When Mg2Pd8Ga (space group C2/m) is calculated with r²SCAN, the interband part of Im ε(ω) at a photon energy of 0.5 eV is 66, the interband part of Im ε(ω) at a photon energy of 0.75 eV is 51, the interband part of Im ε(ω) at a photon energy of 1 eV is 40, the interband part of Im ε(ω) at a photon energy of 1.25 eV is 30, the interband part of Im ε(ω) at a photon energy of 1.5 eV is 26 and the interband part of Im ε(ω) at a photon energy of 2 eV is 18. When monoclinic Y$_{5}$ZrBi$_{6}$ (space group C2/m) is calculated with r2SCAN+rVV10, the interband part of Im ε(ω) at a photon energy of 0.5 eV is 6.9, the interband part of Im ε(ω) at a photon energy of 0.75 eV is 8.5, the interband part of Im ε(ω) at a photon energy of 1 eV is 9.4, the interband part of Im ε(ω) at a photon energy of 1.25 eV is 9.9, the interband part of Im ε(ω) at a photon energy of 1.5 eV is 12 and the interband part of Im ε(ω) at a photon energy of 2 eV is 15. When tetragonal Mg$_{2}$Pd$_{2}$AgZn$_{5}$ (space group P4/mbm) is calculated with r²SCAN, the interband part of Im ε(ω) at a photon energy of 3 eV is 6.5 and the interband part of Im ε(ω) at a photon energy of 5 eV is 4.1. When rhombohedral Ca$_{2}$Pt$_{7}$ (space group R$\bar{3}$m) is calculated with r²SCAN, the interband part of Im ε(ω) at a photon energy of 0.5 eV is 102, the interband part of Im ε(ω) at a photon energy of 0.75 eV is 59, the interband part of Im ε(ω) at a photon energy of 1 eV is 56, the interband part of Im ε(ω) at a photon energy of 1.25 eV is 38, the interband part of Im ε(ω) at a photon energy of 1.5 eV is 34 and the interband part of Im ε(ω) at a photon energy of 2 eV is 20. When tetragonal Hf$_{2}$CuAl (space group P4/mmm) is calculated with r²SCAN, the interband part of Im ε(ω) at a photon energy of 0.5 eV is 57, the interband part of Im ε(ω) at a photon energy of 0.75 eV is 52, the interband part of Im ε(ω) at a photon energy of 1 eV is 39, the interband part of Im ε(ω) at a photon energy of 1.25 eV is 29, the interband part of Im ε(ω) at a photon energy of 1.5 eV is 29 and the interband part of Im ε(ω) at a photon energy of 2 eV is 22. We ran r²SCAN on tetragonal Mg$_{5}$PdIn$_{2}$ (space group I4/mmm) and found that its interband part of Im ε(ω) at a photon energy of 3 eV is 7.0 and its interband part of Im ε(ω) at a photon energy of 5 eV is 2.1. When tetragonal Mg$_{2}$Pd$_{6}$B (space group P4/mmm) is calculated with r²SCAN, the interband part of Im ε(ω) at a photon energy of 3 eV is 8.2 and the interband part of Im ε(ω) at a photon energy of 5 eV is 4.5. When Mg3Pd4Al7 (space group C2/m) is calculated with r²SCAN, the interband part of Im ε(ω) at a photon energy of 0.5 eV is 117, the interband part of Im ε(ω) at a photon energy of 0.75 eV is 76, the interband part of Im ε(ω) at a photon energy of 1 eV is 48, the interband part of Im ε(ω) at a photon energy of 1.25 eV is 38, the interband part of Im ε(ω) at a photon energy of 1.5 eV is 31 and the interband part of Im ε(ω) at a photon energy of 2 eV is 21. When monoclinic RhPt$_{3}$Si$_{4}$ (space group Pm) is calculated with r²SCAN, the interband part of Im ε(ω) at a photon energy of 0.5 eV is 13, the interband part of Im ε(ω) at a photon energy of 0.75 eV is 5.4, the interband part of Im ε(ω) at a photon energy of 1 eV is 4.6, the interband part of Im ε(ω) at a photon energy of 1.25 eV is 5.9, the interband part of Im ε(ω) at a photon energy of 1.5 eV is 8.7 and the interband part of Im ε(ω) at a photon energy of 2 eV is 13. We ran r²SCAN on monoclinic Sc$_{6}$Sb$_{3}$AsSe$_{2}$ (space group C2/m) and found that its interband part of Im ε(ω) at a photon energy of 0.5 eV is 2.4, its interband part of Im ε(ω) at a photon energy of 0.75 eV is 5.1, its interband part of Im ε(ω) at a photon energy of 1 eV is 7.5, its interband part of Im ε(ω) at a photon energy of 1.25 eV is 8.8, its interband part of Im ε(ω) at a photon energy of 1.5 eV is 10 and its interband part of Im ε(ω) at a photon energy of 2 eV is 9.6. When monoclinic CaAu$_{2}$Al$_{3}$ (space group C2/m) is calculated with r²SCAN, the interband part of Im ε(ω) at a photon energy of 3 eV is 13 and the interband part of Im ε(ω) at a photon energy of 5 eV is 4.9. When orthorhombic La$_{2}$Zn$_{5}$In$_{3}$ (space group Ibam) is calculated with r²SCAN, the interband part of Im ε(ω) at a photon energy of 0.5 eV is 47, the interband part of Im ε(ω) at a photon energy of 0.75 eV is 28, the interband part of Im ε(ω) at a photon energy of 1 eV is 26, the interband part of Im ε(ω) at a photon energy of 1.25 eV is 24, the interband part of Im ε(ω) at a photon energy of 1.5 eV is 22 and the interband part of Im ε(ω) at a photon energy of 2 eV is 23.